Mn2Ni4Zn3 (C2/m), (100) surface, 11.2 Å film by r2SCAN => work function 4.1 eV
MAX-phase Ta₂GaC, Sn(Ta) center, substitution level 1/16 by HSE06 => density of states within about 0.4 eV of the Fermi level 0.295 states/eV per atom